Simulation summary

- MgHf3B8 (Pmmm), (112) surface: r²SCAN workfunction 4.1 eV
- ScV₄C₄H (I4/m), (310) surface: r²SCAN workfunction 3.7 eV
- MgPd₂Sn (Fm-3m), (111) surface: r²SCAN workfunction 3.6 eV
- UW₄C₄ (I4/m), (120) surface: r²SCAN workfunction 4.0 eV
- Ta₃Ge (Cmcm), (110) surface: r²SCAN workfunction 3.5 eV
- Lu₃S₄ (Cmmm), (021) surface: r²SCAN workfunction 3.1 eV
- Mg₅In₆ (C2/m), (010) surface: r²SCAN workfunction 4.0 eV
- Pd₂AgCd (I4/mmm), (213) surface: r²SCAN workfunction 4.5 eV
- YRu₃B₂ (P6/mmm), (11-21) surface: r2SCAN+rVV10 workfunction 4.2 eV
- Ni₃Ge (I4/mmm), (213) surface, without spin polarization: r²SCAN workfunction 4.8 eV
- TaPt₃ (Pmmn), (001) surface: r²SCAN workfunction 5.2 eV
- Sc₂ZnAl (Fm-3m), (110) surface: r2SCAN+rVV10 workfunction 4.0 eV
- Hf2Ge3 (Pmmn), (110) surface: r2SCAN+rVV10 workfunction 4.2 eV
- YPb₃ (Pm-3m), (331) surface: r²SCAN workfunction 3.7 eV
- TaBeB (I4₁md), (110) surface: r²SCAN workfunction 4.6 eV
- RbFe₃Te₃ (P2₁/m), (10-1) surface: r²SCAN workfunction 3.5 eV
- OsPS (P2₁/c), (100) surface: r2SCAN+rVV10 workfunction 5.0 eV
- Cu₆Zn₆Ge (I4/mmm), (110) surface: r²SCAN workfunction 4.7 eV
- BaPt3Zn2 (Cmmm), (131) surface: r2SCAN+rVV10 workfunction 3.5 eV
- Ca₃BeO (Pm-3m), (110) surface: r²SCAN workfunction 2.6 eV
- WTc (P4₂/mmc), (102) surface: r²SCAN workfunction 4.5 eV
- Tc₅Si₃ (P6₃/mcm), (0001) surface: r²SCAN workfunction 4.2 eV
- Ta₂WTc (Fm-3m), (211) surface: r²SCAN workfunction 4.1 eV
- MnCo₄ (R-3m), (11-20) surface: r²SCAN workfunction 4.7 eV